crystal	space group	system	method	result
Cu2LaMgSb2	P-3m1, trigonal	-	WC	density of states within about 0.2 eV of the Fermi level 0.361 states/eV per atom
Sn4CoNi	I422, tetragonal	-	PBEsol	density of states within about 0.2 eV of the Fermi level 0.454 states/eV per atom
Y4Rh3Pt	P4/mmm	+3% biaxial strain in the (110) plane	optB88-vdW	density of states within about 0.2 eV of the Fermi level 0.522 states/eV per atom
PbPt2SrGe	P4/nmm, tetragonal	-	HSE06	density of states within about 0.2 eV of the Fermi level 0.387 states/eV per atom
InAu2Y2	P4/mbm, tetragonal	-	HSE06	density of states within about 0.2 eV of the Fermi level 0.509 states/eV per atom
ScPd6Sb	P4/mmm	-	BLYP	density of states within about 0.2 eV of the Fermi level 0.364 states/eV per atom
Ni3PtFe2Cr2	I4mm, tetragonal	-	LDA	density of states within about 0.2 eV of the Fermi level 1.055 states/eV per atom; spin polarisation near the Fermi level -15.53 %; largest spin moment on one atom 2.297 μB
SnPdAgAu	Ama2, orthorhombic	constrained to the AuCuPdSn lattice	TM	density of states within about 0.2 eV of the Fermi level 0.356 states/eV per atom
SnGe	Amm2, orthorhombic	-1.5% uniaxial strain parallel to [100]	r2SCAN	density of states within about 0.2 eV of the Fermi level 0.374 states/eV per atom; uniaxial stress, positive in tension -1.135 GPa
Au6InSn2	C2/m	+1.5% shear strain between [100] and [010]	PBEsol	density of states within about 0.2 eV of the Fermi level 0.354 states/eV per atom; energy relative to the unstrained cell 0.368 meV/atom; shear stress 0.387 GPa
NiPtCu3	Imm2	-	PBEsol	density of states within about 0.2 eV of the Fermi level 0.827 states/eV per atom
InCr2TaB4	Pmmm, orthorhombic	-	r2SCAN	density of states within about 0.2 eV of the Fermi level 0.450 states/eV per atom